Simulation summary

Task: estimate the GGA-PBEsol result for Co segregant at the O-terminated Cu(111)/SiO2(0001) coincidence interface (SiO2 as α-quartz) (Γ = 1/0.66 atoms/nm², 4:1 interface supercell, twisted by 0°, SiO2 lattice strained 2.8% and 2.8%) (remark: not checked against measurements; an idealized interface, with no sites tried inside the SiO2).
Answer: energy change on moving the solute from a substitutional site in bulk Cu to the most stable segregation site -0.05 eV

Q: What does r²SCAN give for a Ga atom (bonded to 5 O; 2.50 Å from the defect) at interstitial H (charge +1; as a hydroxyl; nearest metals Zn at 2.4 Å, Ga at 2.5 Å, Zn at 2.7 Å, Zn at 2.7 Å and Zn at 2.7 Å) in amorphous In-Ga-Zn-O (In:Ga:Zn = 1:1:4) (remark: not checked against measurements; a learned potential made the glass; includes a lasting rearrangement of the glass; without the cell's charged background, about 0.2 eV higher per unit of positive charge; with the core hole its sign may differ)?
A: The initial-state Ga 1s core-level shift (CLS) from the mean Ga binding energy in the defect-free film is 0.15 eV and the Ga 1s binding energy shift in the initial-state approximation, relative to the same atom without the defect is 0.02 eV.

Task: estimate the r²SCAN result for an O atom (bonded to 1 Ga and 2 Zn; 3.96 Å from the defect) at interstitial H (charge +1; as a hydroxyl; nearest metals Ga at 2.2 Å, Zn at 2.4 Å, Zn at 2.5 Å, Zn at 2.6 Å and Ga at 2.7 Å) in a-GaZnO (Ga:Zn = 1:1) (remark: not checked against measurements; a learned potential made the glass; without the cell's charged background, about 0.2 eV higher per unit of positive charge; with the core hole its sign may differ).
Answer: initial-state O 1s core-level shift (CLS) from the mean O binding energy in the defect-free film -0.17 eV and O 1s binding energy shift in the initial-state approximation, relative to the same atom without the defect 0.07 eV

Task: estimate the r2SCAN+rVV10 result for the band of the bend of OH bonded to Al (mixed with the Al-O stretch of OH bonded to Al; torsion of OH2 bonded to Al; the lower in wavenumber of 2 such; 7 modes per cell) on AlN(0001) surface with 75% of the surface Al sites terminated by OH and 25% by H2O (1.0 nm² supercell) (remark: the slab has an unscreened polarization field; noisy force constants).
Answer: fraction of the band's vibrational character from the assigned motion 57 %

Q: What does ωB97M-V//ωB97X-D3(BJ) give for the gas-phase dissociative ionization e⁻ + Ti(NEt2)2 → Ti(NEt2) + NEt2⁺ (rearranged) + 2 e⁻ (remark: not checked against measurements; a ground state's spin is unsure)?
A: The thermodynamic threshold (T = 0 K) is 8.56 eV.

Q: What does r²SCAN give for B2 ScRh (Pm-3m) (r2SCAN lattice parameters and atomic positions)?
A: The ballistic-limit conductance per cross-sectional area, current crossing the (001) plane is 0.422 ×10¹⁵ S/m², the ballistic-limit conductance per cross-sectional area, current crossing the (110) plane is 0.436 ×10¹⁵ S/m² and the ballistic-limit conductance per cross-sectional area, current crossing the (111) plane is 0.440 ×10¹⁵ S/m².

Q: What does HSE give for interstitial Au (Au(i)) in tetragonal ordered Ge0.25Si0.75 (P-4m2) (ordered phase of the alloy) (remark: a lower state may be missing; this method missed its lab check)?
A: The most positive stable charge state is 1 e.

Task: estimate the ωB97M-V//ωB97X-D3(BJ) result for the reaction InBrI(g) → InI(g) + Br(g) (remark: not checked against measurements).
Answer: BDE(0 K) 1.49 eV

Task: estimate the HISS result for hydrogen interstitial near the heterointerface of an amorphous HfO2 film on amorphous Al2O3 (d = 2.3 Å from interface 2 into a-HfO2, bonding: 1 O (q = +1), 2 Hf (q = -1), EF = VBM of a-HfO2, reference: molecular H2) (remark: one site in one model; its depth differs with its charge; not checked against measurements).
Answer: formation energy (q = -1) 4.61 eV

Task: estimate the unimolecular rate theory on r2SCAN-D4//PBE0-D3(BJ) result for gaseous Si(CH3)3(N(CH3)2) (at 10 Pa with 100 Pa N2 as the bath gas) (remark: the same calculation in ωB97M-V missed its lab check on main-group rates; faster routes may be missing).
Answer: upper bound on the total one-step unimolecular decomposition rate constant, as log10(k/s⁻¹), at 100 °C -24.1, upper bound on the total one-step unimolecular decomposition rate constant, as log10(k/s⁻¹), at 200 °C -14.8, upper bound on the total one-step unimolecular decomposition rate constant, as log10(k/s⁻¹), at 300 °C -8.8, upper bound on the total one-step unimolecular decomposition rate constant, as log10(k/s⁻¹), at 400 °C -4.6 and lower bound on the temperature at which the total one-step unimolecular decomposition rate reaches 0.01 s⁻¹ 480 °C

Q: What does HISS give for V_O in a-In-Ga-Zn-O (In:Ga:Zn = 3:1:1) (independent structural model 8 with 168 atoms) (remark: a learned potential made the glass; not checked against measurements)?
A: The effective long-range hopping barrier with the deepest site as energy zero, charge +2 is 1.81 eV.

Q: What does r2SCAN-D4//ωB97X-D3(BJ) give for the gas-phase dissociation MoO2(OEt) → MoO(OEt) + O (remark: not checked against measurements)?
A: The BDE(0 K) is 6.56 eV.

Q: What does r2SCAN on r2SCAN+rVV10 geometries give for an N atom (in FN; bonded to F, and to 3 Ru of the surface) of reacted NF3 (split into FN (on Ru) and 2 × F (on Ru)) on Ru(0001), with a quarter layer of O in hcp hollows (2×2) (coverage 0.99 per nm²) (remark: other products may be lower)?
A: The ground-state QTAIM charge of N is -0.33 e, the net Bader charge of the core-ionized nitrogen atom, core-hole charge included is -0.47 e and the change in adsorbate Bader electron population from the ground state to the core-hole state (overestimates electron transfer) is 1.02.

Task: estimate the LAK on r2SCAN geometries result for InP (F-43m) with Bi on 3.12% of the P sites (6.1×10²⁰ cm⁻³) (periodic array of neutral dopants, at the undoped r2SCAN+rVV10 lattice, no spin-orbit coupling) (remark: not checked against measurements).
Answer: cell volume times rms matrix element of the dopant potential between conduction states separated by 0.93 Å⁻¹ and lying 0.90 eV from the band edge 54 eV Å³

Q: What does ωB97M-V/SMD//B3LYP-D4 give for the aqueous cleavage of the Si-O bond of Si(CH3)-O at a corner of the cage Si4O6, whose other corners bear H (a cluster model of a low-k organosilicate) by HF (microsolvated by 3 extra waters, 1 mol/L etchant, associative route) (remark: this method missed its lab check; in ωB97M-V/SMD it lies below a neighboring minimum, so is no barrier from that side)?
A: The Gibbs energy change from the separated reactants to transition state 2 (Si–O bond scission accompanied by 2 hydrogen transfers) at 25 °C is 49.4 kJ mol⁻¹.

Task: estimate the r2SCAN ΔSCF on r2SCAN+rVV10 geometries result for a C atom (in C3H6O; bonded to 3 H and C; C-C 1.51 Å) of reacted acetone (inserted into a surface Si-O bond) on SiO2 (amorphous, 4.1 surface OH per nm²) (adsorbate coverage of 0.69 per nm²) (remark: not checked against measurements; one small patch, and a learned potential made the glass; the surface is metastable, as it has a lower form; other products may be lower).
Answer: core-level C 1s binding-energy shift (relative to C bonded to 3 H and C in gaseous acetone) -0.69 eV, initial-state part of the C 1s shift (relative to C bonded to 3 H and C in gaseous acetone) 0.22 eV and final-state (screening) part of the C 1s shift (relative to C bonded to 3 H and C in gaseous acetone) -0.91 eV

Q: What does r²SCAN give for the vacancy-H pair (V(Hf)–H(i)) in hafnon (HfSiO4) (charge -1, C1 symmetry, atom: the defect's O, with 1 O, 1 Si and 1 Hf as neighbours) (remark: further local modes may be missing)?
A: The ωE (stiffest axis, all other atoms clamped) is 693 cm^-1, the Einstein wavenumber along the intermediate principal axis (all other atoms fixed) is 610 cm^-1 and the lowest vibrational wavenumber from the single-atom partial Hessian (all other atoms frozen) is 323 cm^-1.

Task: estimate the DFT-LDA result for cubic zinc-blende AlN with Ge substituted on 6.25% of the cation sites and 2.08% of the cation sites left vacant for charge compensation (zero pressure, one Al44Ge3N48 SQS) (remark: not checked against measurements).
Answer: a-axis lattice constant 4.349 angstrom

Q: What does HSE06 on r2SCAN geometries give for a Zn atom (with a share of the trapped electrons; neighbours O at 1.92, 2.08 and 2.19 Å; nearest metal Ga at 2.41 Å; 2.47 Å from the defect) at interstitial H (charge -1; as a hydroxyl; nearest metals Zn at 2.5 Å, Zn at 2.6 Å, In at 2.6 Å, In at 2.8 Å and Ga at 2.9 Å) in glassy InGaZnO4 (remark: such values missed their lab check; a learned potential made the glass; metals trap two of the electrons, and in HSE06 such forms are almost never as stable as charge +1; includes a lasting rearrangement of the glass)?
A: The ⁶⁷Zn quadrupole coupling C_Q (eQV_zz/h) is -29.6 MHz and the quadrupole asymmetry parameter η is 0.43.

Q: What does HSE06 on r2SCAN+rVV10 geometries give for zb-AlN:Mg,Si with Mg on 16.7% and Si on 16.7% of cation sites (zero pressure, one Al32Mg8Si8N48 SQS) (remark: this method missed its lab check)?
A: The calculated band gap Eg (counting any defect levels) is 3.9 eV.

Q: What does transition-state theory on rev-vdW-DF2//r2SCAN+rVV10 (no better than guessing on published processes) give for the initial uptake of (1-ethyl-1,4-cyclohexadiene)(ethylbenzene)ruthenium with no inhibitor on bare Mo(110) versus amorphous SiO2 with 4.1 OH per nm² (precursor at 10 Pa) (remark: this method missed its lab check on sticking probabilities; first steps on ideal surfaces, not a film's selectivity; one patch of a glass that a learned potential made; the limits are for a further step that takes 1 s or no time; the reference surface relaxed to a lower form; the slab has a lower form; this approach missed its lab check on selectivity; uptake on Mo(110) may be too high; uptake on SiO2 is rough)?
A: The lower bound on the base-10 logarithm of the uptake rate on Mo(110) relative to SiO2 at 150 °C is 0.5, the lower bound on the base-10 logarithm of the uptake rate on Mo(110) relative to SiO2 at 250 °C is 1.4, the lower bound on the base-10 logarithm of the uptake rate on Mo(110) relative to SiO2 at 350 °C is 2.1, the upper bound on log10 of the uptake-rate ratio, Mo(110) to SiO2, at 150 °C is 6.6, the upper bound on log10 of the uptake-rate ratio, Mo(110) to SiO2, at 250 °C is 9.2 and the upper bound on log10 of the uptake-rate ratio, Mo(110) to SiO2, at 350 °C is 9.3.

Q: What does r2SCAN+rVV10//rev-vdW-DF2 give for adsorbed C2H4 on NiAl(110) (mixed Al/Ni termination, Al(CH3) precoverage 6.4 nm⁻²) (0.94 nm² surface supercell) (remark: the same calculation in rev-vdW-DF2 missed its lab check on clean surfaces; it binds differently on the clean surface)?
A: The adsorption energy penalty vs. the clean surface (positive = weaker binding) is 0.49 eV.

Q: What does LAK on r2SCAN geometries give for an In atom (neighbours O at 2.06, 2.13, 2.19, 2.26 and 2.34 Å; nearest metal In at 3.04 Å; 2.49 Å from the defect) at an O vacancy (charge +1; the missing O was bonded to 4 In; nearest metals In at 1.9 Å, In at 2.3 Å, In at 2.5 Å, In at 2.7 Å and In at 3.6 Å) in amorphous In-Ga-Zn-O (In:Ga:Zn = 2:1:1) (remark: not checked against measurements; a learned potential made the glass; the isotropic part lacks core polarization; this form is never the stable one in HSE06)?
A: The isotropic part of the ¹¹⁵In hyperfine tensor is 111 MHz, the ¹¹⁵In A-tensor principal value (smallest by absolute value) is 102 MHz, the principal ¹¹⁵In hyperfine coupling constant of intermediate magnitude is 103 MHz and the principal value of A(¹¹⁵In) with the largest magnitude is 127 MHz.

Task: estimate the scalar-relativistic PBE0 result for an isolated pair of neutral Pd and Hf atoms (lowest electronic state found, relative to the separate atoms) (remark: not checked against measurements).
Answer: pair potential V(r) at r = 0.8 Å 636.6 eV, pair potential V(r) at r = 0.9 Å 374.0 eV and pair potential V(r) at r = 1 Å 224.1 eV